DFT results

crystal, functional, remark, result
Fm-3m ZrC(100) on a P212121 BaGeO3(001) substrate, r2SCAN+rVV10 with HSE06 band edges, this method failed a lab check: a barrier's change between two metals on one substrate, electron barrier height 0.653 eV; hole barrier height 4.85 eV
Fdd2 PdF4(110) on I-42d CuInSe2(101), r2SCAN+rVV10, -, ideal work of separation (W_sep) 1.89 J m⁻²; smallest cross-interface atomic separation 2.12 Å; interface dipole potential 3.98 eV
P63/mcm Ta5N6(0001) on Fm-3m Au(111), r2SCAN+rVV10, -, ideal work of separation (W_sep) 3.00 J m⁻²; smallest cross-interface atomic separation 2.82 Å; work function difference (Ta5N6 minus Au) -1.29 eV
Fd-3m YNi2(111) on Fd-3m ScNi2(111), r2SCAN+rVV10, -, smallest cross-interface atomic separation 2.38 Å
Ia-3 Tm2O3(110) on R-3c InF3(10-14), r2SCAN+rVV10, -, ideal work of separation (W_sep) 2.76 J m⁻²; smallest cross-interface atomic separation 2.07 Å; interface dipole potential -2.74 eV
Fddd TiSi2(001) on a R-3m GaGeTe(0001) substrate, r2SCAN+rVV10 with HSE06 band edges, this method failed a lab check: a barrier's change between two metals on one substrate, electron barrier height 0.139 eV; hole barrier height 0.665 eV
F-43m GaSb(110) on Fm-3m BaSe(100), r2SCAN+rVV10, -, ideal work of separation (W_sep) 0.303 J m⁻²; smallest cross-interface atomic separation 2.51 Å; interface dipole potential 1.13 eV
Fm-3m Rh(111) on Fd-3m YPt2(111), r2SCAN+rVV10, -, ideal work of separation (W_sep) 4.26 J m⁻²; smallest cross-interface atomic separation 2.43 Å; work function difference (Rh minus YPt2) 1.41 eV
Mo0.25W0.75S2 on WTeS, HSE06 with r2SCAN's spin-orbit shift, -, calculated band gap of WTeS 1.65 eV; calculated band gap of Mo0.25W0.75S2 2.05 eV
"P-6m2 ZrTe(11-20) on a C2/c ZnSiO3(110) substrate, lattice match 2", r2SCAN+rVV10 with HSE06 band edges, this method failed a lab check: a barrier's change between two metals on one substrate, electron barrier height 0.505 eV; hole barrier height 5.04 eV
R-3c AlF3(10-14) on a P3221 SiO2(01-11) substrate, r2SCAN+rVV10 with HSE06 band edges, -, valence band offset of AlF3 with respect to SiO2 -3.36 eV; conduction band offset of AlF3 with respect to SiO2 -0.475 eV
1L-CdBr2/1L-WSeTe, r2SCAN+rVV10 with HSE06 band edges, this method failed a lab check: barrier for holes, valence band offset of WSeTe with respect to CdBr2 3.28 eV
1L-MoSi2N4/1L-HfS2, r2SCAN+rVV10, -, Eb 16.8 meV Å⁻²; interlayer separation 3.32 Å; interface dipole energy -0.0919 eV
"P63/mmc Cr2AlC(0001) on I4/mcm W5Si3(101), lattice match 2", r2SCAN+rVV10, -, ideal work of separation (W_sep) 5.60 J m⁻²; smallest cross-interface atomic separation 2.40 Å; work function difference (Cr2AlC minus W5Si3) 0.0495 eV
Fm-3m Cu(110) on a F-43m YNiBi(110) substrate, r2SCAN+rVV10 with HSE06 band edges, this method failed a lab check: a barrier's change between two metals on one substrate, electron barrier height 0.264 eV; hole barrier height -0.0452 eV
P-3m1 CaI2(0001) on P63/mmc MoTe2(0001), r2SCAN+rVV10, -, ideal work of separation (W_sep) 0.188 J m⁻²; smallest cross-interface atomic separation 3.93 Å; interface dipole potential -0.122 eV